First-principles data

Mn4Co3Ni in P4/mmm, #123 by DFT (r2SCAN) → plasma frequency 4.01 eV, rms Fermi velocity 3.40 ×10⁵ m/s, resistivity times mean free path 12.5 ×10⁻¹⁶ Ω m², lowest plasma frequency 3.95 eV, highest plasma frequency 4.05 eV, resistivity times mean free path along best axis 11.6 ×10⁻¹⁶ Ω m²